Computed values

Task: estimate the r2SCAN+rVV10//rev-vdW-DF2 result for the reaction SiHCl3* → SiHCl2* + Cl* on Si-terminated NiSi2(111) (remark: the same calculation in rev-vdW-DF2 missed its lab check).
Answer: energy barrier for the surface reaction from the adsorbed initial state 0.64 eV and transition-state energy referenced to the vapour-phase reactant 0.23 eV

Task: estimate the rev-vdW-DF2 result for CH$_{3}$O(ads) → HCHO(ads) + H(ads) on NiSi(010) (Ni/Si termination, b < a < c) (remark: this method missed its lab check).
Answer: energy barrier for the surface reaction from the adsorbed initial state 1.16 eV

Task: estimate the optB88-vdW//rev-vdW-DF2 result for the reaction CH3C(C)C(CH3)O* → CH3C(C)C(CH2)O* + H* on Ru(0001) (remark: the same calculation in rev-vdW-DF2 missed its lab check).
Answer: energy barrier for the surface reaction from the adsorbed initial state 0.70 eV

Q: What does r2SCAN+rVV10//rev-vdW-DF2 give for Al(CH$_{3}$)F$_{2}$* → AlF$_{2}$* + CH$_{3}$* on Mo(111) (remark: the same calculation in rev-vdW-DF2 missed its lab check)?
A: The energy barrier for the surface reaction from the adsorbed initial state is 0.65 eV and the transition-state energy referenced to the vapour-phase reactant is -2.95 eV.

Q: What does RPBE//rev-vdW-DF2 give for dissociation of adsorbed COH into adsorbed OH and adsorbed C on the Si-terminated (112) surface of tetragonal WSi$_{2}$ (remark: the surface itself rearranges)?
A: The energy barrier for the surface reaction from the adsorbed initial state is 1.08 eV.

Q: What does rev-vdW-DF2 give for the dissociation of Al(N(CH$_{3}$)$_{2}$)F* into Al(N(CH$_{3}$)$_{2}$)* and F* on Al/Ni-terminated NiAl(110) (remark: this method missed its lab check; the top lies below the separated reactants or products)?
A: The energy barrier for the surface reaction from the adsorbed initial state is 1.07 eV.

Q: What does r2SCAN+rVV10//rev-vdW-DF2 give for the bond scission of adsorbed SiI$_{2}$(CH$_{3}$)$_{2}$ that gives SiI(CH$_{3}$)$_{2}$* and I* on copper (111) (remark: the same calculation in rev-vdW-DF2 missed its lab check)?
A: The energy barrier for the surface reaction from the adsorbed initial state is 0.42 eV and the transition-state energy referenced to the vapour-phase reactant is -0.56 eV.

Q: What does RPBE//rev-vdW-DF2 give for C$_{2}$H$_{5}$* → CH$_{3}$CH* + H* on the Al-terminated Al$_{3}$Ta(110) surface?
A: The energy barrier for the surface reaction from the adsorbed initial state is 1.90 eV.